BEEF-vdW on rev-vdW-DF2 geometries predicts that an ordered monolayer of the alkyne C6H10 (R-C≡CH → RCC* + ½ H2, R = butyl) on bare (100)-oriented copper surface (packing density 5.26 molecules/nm², 2 per supercell) (remark: this kind of calculation missed its lab check; such changes were mostly too negative) has a WF shift vs. uncoated substrate of -1.82 eV.
optB88-vdW on rev-vdW-DF2 geometries gives an ordered monolayer of the thiol C6HF5S (R-SH → RS* + ½ H2, R = pentafluorophenyl) on bare (111)-oriented gold surface (packing density 2.75 molecules/nm², 1 per supercell) (remark: this kind of calculation missed its lab check; without the metal adatoms that real thiolates bind; such changes were mostly too negative; noisy by about 0.05 eV; without the herringbone reconstruction) a WF shift vs. uncoated substrate of 0.10 eV.
optB88-vdW on rev-vdW-DF2 geometries predicts that an ordered monolayer of the sulfonic acid C8H18O3S (R-SO3H → RSO3* + H*, R = octyl, H* on a surface anion) on uncoated Cu2O(111) substrate (packing density 4.84 molecules/nm², 3 per supercell) (remark: this kind of calculation missed its lab check; such changes were mostly too negative; a non-stoichiometric surface may be more stable; not every molecule is bonded to the surface; protons moved, so the layer isn't quite the equation's product; includes a rearrangement of the surface) has a Φ_coated − Φ_uncoated (step in E_vac at zero band bending) of -0.64 eV.
rev-vdW-DF2 gives an ordered monolayer of the phosphonic acid C12H27O3P (R-PO(OH)2 → RPO3H* + H*, R = dodecyl, H* on a surface anion) on HfO2(-111) (monoclinic, clean surface) (packing density 2.29 molecules/nm², 1 per supercell) (remark: this kind of calculation missed its lab check; such changes were mostly too negative; protons moved, so the layer isn't quite the equation's product) a Φ_coated − Φ_uncoated (step in E_vac at zero band bending) of -1.31 eV.
r2SCAN+rVV10 on rev-vdW-DF2 geometries gives an ordered monolayer of the alcohol C4H10O (R-OH → RO* + ½ H2, R = butyl) on bare (110)-oriented tungsten surface (packing density 3.54 molecules/nm², 1 per supercell) (remark: this kind of calculation missed its lab check; such changes were mostly too negative) a WF shift vs. uncoated substrate of -2.13 eV.
optB88-vdW on rev-vdW-DF2 geometries predicts that an ordered monolayer of the alkyne C10H18 (R-C≡CH → RCC* + ½ H2, R = octyl) on bare (0001)-oriented cobalt surface (packing density 5.44 molecules/nm², 2 per supercell) (remark: this kind of calculation missed its lab check; such changes were mostly too negative; noisy by about 0.05 eV) has a WF shift vs. uncoated substrate of -1.41 eV.
r2SCAN+rVV10 on rev-vdW-DF2 geometries predicts that an ordered monolayer of the silanetriol C12H12O3Si (O-H* + R-Si(OH)3 → O-Si(OH)2R* + H2O, R = biphenyl-4-yl) on α-cristobalite SiO2(101) surface with 4.9 single silanol groups per nm² (packing density 2.45 molecules/nm², 1 per supercell) (remark: this kind of calculation missed its lab check; such changes were mostly too negative; the silanes aren't cross-linked) has a Φ_coated − Φ_uncoated (step in E_vac at zero band bending) of -1.85 eV.
r2SCAN+rVV10 on rev-vdW-DF2 geometries gives an ordered monolayer of the carboxylic acid C12H24O2 (R-COOH → RCOO* + ½ H2, R = undecyl) on bare (0001)-oriented ruthenium surface (packing density 4.54 molecules/nm², 2 per supercell) (remark: this kind of calculation missed its lab check; such changes were mostly too negative) a WF shift vs. uncoated substrate of -1.56 eV.
optB88-vdW on rev-vdW-DF2 geometries gives an ordered monolayer of the amine C10H6F17N (R-NH2 → RNH2*, R = 1H,1H,2H,2H-perfluorodecyl) on bare (110)-oriented molybdenum surface (packing density 2.38 molecules/nm², 1 per supercell) (remark: this kind of calculation missed its lab check; such changes were mostly too negative; noisy by about 0.05 eV) a WF shift vs. uncoated substrate of -1.08 eV.
r2SCAN+rVV10 on rev-vdW-DF2 geometries gives an ordered monolayer of the sulfonic acid C10H5F17O3S (R-SO3H → RSO3* + H*, R = 1H,1H,2H,2H-perfluorodecyl, H* on a surface anion) on α-Al2O3 (surface orientation (0001), no adsorbates) (packing density 3.41 molecules/nm², 2 per supercell) (remark: this kind of calculation missed its lab check; such changes were mostly too negative) a Φ_coated − Φ_uncoated (step in E_vac at zero band bending) of 1.01 eV.
BEEF-vdW on rev-vdW-DF2 geometries predicts that an ordered monolayer of the alkene C10H20 (Si-H* + R-CH=CH2 → Si-CH2CH2R*, R = octyl) on H-terminated Si(111) (one H per surface Si atom) (packing density 3.13 molecules/nm², 2 per supercell) (remark: this kind of calculation missed its lab check; such changes were mostly too negative) has a Φ_coated − Φ_uncoated (step in E_vac at zero band bending) of -0.68 eV.
rev-vdW-DF2 predicts that an ordered monolayer of the thiol C8H18S (R-SH → RS* + ½ H2, R = octyl) on uncoated TiN(100) substrate (packing density 4.48 molecules/nm², 2 per supercell) (remark: this kind of calculation missed its lab check; such changes were mostly too negative) has a WF shift vs. uncoated substrate of 0.87 eV.
BEEF-vdW on rev-vdW-DF2 geometries predicts that an ordered monolayer of the thiol C12H10S (R-SH → RS* + H*, R = biphenyl-4-yl, H* on a surface anion) on bare (101) surface of anatase TiO2 (packing density 2.58 molecules/nm², 1 per supercell) (remark: this kind of calculation missed its lab check; such changes were mostly too negative) has a Φ_coated − Φ_uncoated (step in E_vac at zero band bending) of -0.36 eV.
BEEF-vdW on rev-vdW-DF2 geometries gives an ordered monolayer of the thiol C6H5F9S (R-SH → RS* + ½ H2, R = 1H,1H,2H,2H-perfluorohexyl) on bare (111)-oriented silver surface (packing density 3.47 molecules/nm², 1 per supercell) (remark: this kind of calculation missed its lab check; without the metal adatoms that real thiolates bind; such changes were mostly too negative) a WF shift vs. uncoated substrate of 1.18 eV.